C on O's site next to Ti on Zr's site in monoclinic ZrO2 in P21/c (charge +1, spin 1/2, on the O site with 3 Zr at a mean 2.09 Å, about C1 symmetry, nucleus: Zr with 6 O at 2.04 to 2.28 Å and 1 C at 2.69 Å, 2.69 Å from the atom with the most spin) was studied in PBEsol on HSE06 geometries (remark: not checked against measurements; this charge is never the stable one), where its quadrupolar coupling constant of ⁹¹Zr equals -50.5 MHz.

Within PBEsol on HSE06 geometries, Y on Hf's site next to interstitial H in HfZrO4 in Pc (polar orthorhombic phase, Hf and Zr in alternate (001) planes, charge -1, spin 1/2, about C1 symmetry, nucleus: Zr with 7 O at 2.03 to 2.30 Å, 3.55 Å from the atom with the most spin) (remark: not checked against measurements; this charge is never the stable one; the sign means little, as η is near 1) is found to have a quadrupolar coupling constant of ⁹¹Zr of 21.0 MHz.

The (N_{O} + Va_{O}) complex in zircon-type ZrSiO4 (charge 0, spin 1/2, about Cs symmetry, nucleus: Zr with 7 O at 2.06 to 2.24 Å, 3.76 Å from the atom with the most spin) was studied in PBEsol on HSE06 geometries (remark: this charge is never the stable one), where its quadrupolar coupling constant of ⁹¹Zr equals -48.4 MHz and its Voronoi spin population of the atom equals 0.129 electrons.